{"formula": "MoS2", "sg": "Pa-3", "case": "at 2 GPa", "xc": "PBEsol+DMFT", "largest lasting magnetic moment of any d shell in the paramagnetic regime [Bohr magnetons]": 1.555, "largest unscreened (instantaneous) d-shell local moment [Bohr magnetons]": 2.250}
{"formula": "Cd3Se3Te2Zn2", "sg": "R3m", "xc": "HSE", "average DOS within approximately ±0.2 eV of the Fermi level [states/eV per atom]": 0.133}
{"formula": "NiSiZr", "sg": "P-62m", "xc": "r²SCAN", "cell volume per atom [Å3/atom]": 14.9}
{"formula": "CrGaAl2", "sg": "I4/mmm", "xc": "DFT-LDA", "net spin moment [μ_B/atom]": 0.00}
{"formula": "Mn5Si2", "sg": "C2/m", "xc": "PET-OMat-S (machine-learned potential)", "Debye characteristic temperature from elastic data [K]": 574.0}
{"formula": "Cu2SSe3ZnZr", "sg": "P1", "xc": "r²SCAN", "E_form [eV per atom]": -0.82}
{"formula": "BIn2N3", "sg": "P3m1", "xc": "PET-OMat-S (machine-learned potential)", "lowest zone-center optical phonon frequency (negative if imaginary) [cm^-1]": -249.7}
{"formula": "MnRu2Zn", "sg": "R-3m", "xc": "r²SCAN", "cell volume per atom [Å3/atom]": 13.2}
{"formula": "BaRhO6Cl", "sg": "P312", "xc": "r²SCAN", "c [Å]": 5.754}
{"formula": "titanium diboride", "sg": "P6/mmm", "case": "cell parameters taken from InB2", "xc": "r²SCAN", "⟨dNN⟩ [Å]": 2.124, "⟨dNN⟩ (Ti site, 12-fold coordination) [Å]": 2.760}
{"formula": "ClI5K2Na4", "sg": "C2/m", "xc": "HSE", "E_form [eV per atom]": -1.58}
{"formula": "CsPo", "sg": "Pbam", "xc": "HSE", "theoretical electronic band gap [eV]": 1.37}